Computed values

Formula & Space group & System & Functional & Remark & Overall reaction energy per atom removed [eV] \\
\hline
fluorinated wurtzite ZnO(10-10) with 11.9 F/nm² & - & reaction Zn* + 2 F* + 2 Hdmae(g) → Zn vacancy + Zn(dmae)2(g) + 2 HF(g) (dmae = 2-dimethylaminoethoxide) at a top Zn atom (originally bonded to 4 F and 1 O), surface unit cell of 1.34 nm² & rev-vdW-DF2//r2SCAN+rVV10 & r2SCAN+rVV10 missed its lab check on which materials etch; the surface is metastable, as it has a lower form & 1.96 \\
solid MgCl2 & R-3m & etch reaction MgCl2(s) + iPrOH(g) → MgCl(OiPr)(g) + HCl(g) & RPBE//r2SCAN+rVV10 & only r2SCAN+rVV10 has a lab check's verdict & 2.39 \\
fluorinated (0001)-oriented alpha-phase Al2O3, fluorine areal density 10.2×10¹⁴ cm⁻² & - & reaction Al* + 3 F* + 2 Zn(C2H5)2(g) → Al vacancy + AlF(C2H5)2(g) + 2 ZnF(C2H5)(g) at a top Al atom (originally bonded to 3 F and 3 O), for a reconstructed variant of the surface, lateral cell area 1.37 nm² & HSE06-D3(BJ)//r2SCAN+rVV10 & r2SCAN+rVV10 missed its lab check on which materials etch; the starting site has a lower form; the surface has many rebuilt forms, and lower ones may exist & 5.85 \\
α-AlF3(01-12) with one added AlF3 unit & - & reaction Al* + 3 F* + 2 NH3(g) → AlF3(NH3)2(g) at the added Al atom (originally bonded to 5 F), 1.92 nm² cell & RPBE//r2SCAN+rVV10 & not checked against measurements & -0.30 \\
HfF4(100) & - & reaction Hf* + 4 F* + 4 HCl(g) → Hf vacancy + HfCl4(g) + 4 HF(g) at a top Hf atom (originally bonded to 6 F), 1.52 nm² cell & RPBE//r2SCAN+rVV10 & r2SCAN+rVV10 missed its lab check on which materials etch & 1.70 \\
m-ZrO2(-111) fluorinated to 18.0 F per nm² & - & reaction Zr* + 4 F* + 2 Sn(acac)2(g) → Zr vacancy + ZrF2(acac)2(g) + 2 SnF(acac)(g) at a top Zr atom (originally bonded to already come out onto the surface, 6.4 Å from its site, and has 6 F), for a reconstructed variant of the surface, lateral cell area 1.33 nm² & HSE06-D3(BJ)//r2SCAN+rVV10 & r2SCAN+rVV10 missed its lab check on which materials etch; the surface has many rebuilt forms, and lower ones may exist; the surface is metastable, as it has a lower form & 1.58 \\
fluorinated bixbyite In2O3(111), with 3.4 F per nm² & - & reaction In* + 3 F* + 2 Zn(C2H5)2(g) → In vacancy + InF(C2H5)2(g) + 2 ZnF(C2H5)(g) at a top In atom (originally bonded to 3 O and 3 F), 1.78 nm² cell & rev-vdW-DF2//r2SCAN+rVV10 & r2SCAN+rVV10 missed its lab check on which materials etch & 4.29 \\
chlorinated monoclinic HfO2(-111), with 9.2 Cl per nm² & - & reaction Hf* + 4 Cl* + CH3SH(g) → Hf vacancy + HfCl3(SCH3)(g) + HCl(g) at a top Hf atom (originally bonded to 4 O and 3 Cl), 1.31 nm² cell & rev-vdW-DF2//r2SCAN+rVV10 & r2SCAN+rVV10 missed its lab check on which materials etch; includes the strain of a crowded layer; may include a rearrangement of the surface & 1.44 \\
non-crystalline HfF4 & - & reaction Hf* + 4 F* + Al(CH3)3(g) → Hf vacancy + HfF3(CH3)(g) + AlF(CH3)2(g) at a top Hf atom (originally bonded to 6 F), surface unit cell of 1.39 nm² & rev-vdW-DF2//r2SCAN+rVV10 & r2SCAN+rVV10 missed its lab check on which materials etch; one site of one small amorphous model & 2.33 \\
(110) MgF2 & - & reaction Mg* + 2 F* + Sn(acac)2(g) → Mg vacancy + MgF(acac)(g) + SnF(acac)(g) at a top Mg atom (originally bonded to 5 F), surface unit cell of 1.58 nm² & rev-vdW-DF2//r2SCAN+rVV10 & r2SCAN+rVV10 missed its lab check on which materials etch & 4.41 \\
bulk ZrF4 & C2/c & etch reaction ZrF4(s) + Hacac(g) → ZrF3(acac)(g) + HF(g) & HSE06-D3(BJ)//r2SCAN+rVV10 & only r2SCAN+rVV10 has a lab check's verdict & 2.06 \\
fluorinated β-Ga2O3(010), with 11.6 F per nm² & - & reaction Ga* + 3 F* + 3 SiBr4(g) → Ga vacancy + GaBr3(g) + 3 SiFBr3(g) at a top Ga atom (originally bonded to 3 F and 2 O), 1.37 nm² cell & rev-vdW-DF2//r2SCAN+rVV10 & r2SCAN+rVV10 missed its lab check on which materials etch; the surface is metastable, as it has a lower form & 1.01 \\
solid CuCl2 & C2/m & etch reaction CuCl2(s) + PMe3(g) → CuCl2(PMe3)(g) & HSE06-D3(BJ)//r2SCAN+rVV10 & only r2SCAN+rVV10 has a lab check's verdict & 0.21 \\
GaF3(01-12) plus one GaF3 unit & - & reaction Ga* + 3 F* + 2 Al(CH3)3(g) → GaF(CH3)2(g) + 2 AlF(CH3)2(g) at the added Ga atom (originally bonded to 6 F), surface unit cell of 2.01 nm² & RPBE//r2SCAN+rVV10 & r2SCAN+rVV10 missed its lab check on which materials etch & -1.66 \\
LaF3(0001) & - & reaction La* + 3 F* + N2H4(g) → La vacancy + LaF3(N2H4)(g) at a top La atom (originally bonded to 9 F), 1.33 nm² cell & ωB97M-V//r2SCAN+rVV10 & not checked against measurements & 5.40 \\
(10-14) NiCl2 & - & reaction Ni* + 2 Cl* + SMe2(g) → Ni vacancy + NiCl2(SMe2)(g) at a top Ni atom (originally bonded to 5 Cl), surface unit cell of 1.44 nm² & HSE06-D3(BJ)//r2SCAN+rVV10 & not checked against measurements & 2.13 \\